Computed values

AlN(10-10) terminated by one NH2 per top Al and one H per top N, after NH2→Br substitution of 1.1 per nm² (0.93 nm^2 surface supercell) was studied in RPBE//r2SCAN+rVV10, where its shift of the vacuum level from the unmodified surface, relative to the potential deep in the slab equals 0.48 eV.
Within HSE06//r2SCAN+rVV10, NH2/NH-terminated a-Si3N4 with 5.2 HF/nm² adsorbed (rearranged structure) (1.16 nm^2 surface supercell) (remark: a rebuilt layer, which a real surface needn't reach; one patch of a glass that a learned potential made; the starting surface has a lower form) is found to have a shift of the vacuum level from the unmodified surface, relative to the potential deep in the slab of 0.44 eV.